r²SCAN predicts that Pb₃SiO₈ (Immm, No. 71) has a volume of 12.4 Å³ per atom.

r²SCAN gives Gd3GaO6 (R-3) a density of 7.55 g/cm³, an energy above competing phases of 64 meV/atom and a cohesive energy of 6.46 eV/atom.

r²SCAN+rVV10 predicts that the Ag₂HgGeTe₄(0 0 1) surface (I4̄2m, No. 121) has a surface energy of 0.33 J/m².

r²SCAN gives the SrZr(BO₃)₂(011̄2) surface (R3̄, No. 148) a surface energy of 0.72 J/m².

r²SCAN predicts that KPd5 (P6/mmm) has a magnetic moment of 0.00 μB per atom.

r²SCAN predicts that RhSn (P213) has a density of 10.75 g/cm³, an energy above competing phases of 27 meV/atom, a cohesive energy of 4.81 eV/atom and a states at Fermi level of 0.22 per eV per atom.

G₀W₀@HSE06 with spin-orbit coupling predicts that NaCl-type ScBi has an inversion energy by G0W0 (negative if inverted) of -0.88 eV and a margin of the class by G0W0 of 0.03 eV.

HSE gives stannite Cu₂CdSnS₄ a lattice thermal conductivity along a at 300 K by the Boltzmann equation in HSE06 of 6.66 W/(m K), a lattice thermal conductivity along b at 300 K by the Boltzmann equation in HSE06 of 6.66 W/(m K), a lattice thermal conductivity along c at 300 K by the Boltzmann equation in HSE06 of 5.76 W/(m K), a free path beyond which half of the heat is carried at 300 K by the Boltzmann equation in HSE06 of 164.0 nm, a mean lattice thermal conductivity with one isotope of each element at 300 K by the Boltzmann equation in HSE06 of 6.43 W/(m K) and a share of the heat-carrying phonons' scattering that is by four-phonon collisions at 300 K by the Boltzmann equation in HSE06 of 22.0 %.

r²SCAN+rVV10 gives Dy₄Ni₂Hg₅ (P2/m, No. 10) a bulk modulus of 78 GPa.

HSE gives Zn₂OTe (I4̄2d, No. 122) a highest vibration at Γ, without the longitudinal shift, in HSE06 of 419 cm⁻¹, a strength of the strongest infrared line in HSE06 of 1019 km/mol per formula unit, a strength per volume of all the infrared lines in HSE06 of 31.29 km/mol per Å³, a share of the strongest infrared line in the strength of all, in HSE06 of 44 % and a frequency of the strongest infrared line in HSE06 of 376 cm⁻¹.

perturbation theory (r²SCAN) predicts that ReTe2 (P-1) has an electronic permittivity, as AMSET was given it of 14.0.

r²SCAN predicts that the Mg₂Pd₆P(0 1 1) surface (Immm, No. 71) has a surface energy of 1.36 J/m².

r²SCAN predicts that Li5Ni3N3 (P-62m) has a volume of 11.4 Å³ per atom.

r²SCAN+rVV10 gives CsSmMnSe₃ (Cmcm, No. 63) a free path beyond which half of the heat is carried at 300 K by the Boltzmann equation in r2SCAN of 12.5 nm and a share of the heat-carrying phonons' scattering that is by four-phonon collisions at 300 K by the Boltzmann equation in r2SCAN of 13.6 %.

r²SCAN+rVV10, with independent particles gives PbSi3Te4 (R3m) (gap: own, wavelength: 248, period: 100, width: 30, height: 150) a film's refractive index n at 248 nm of 1.46 and a film's extinction coefficient k at 248 nm of 2.38.

r²SCAN predicts that Ti₆RhGa₅ (Immm, No. 71) has a shear modulus of 65 GPa and a Young's modulus of 168 GPa.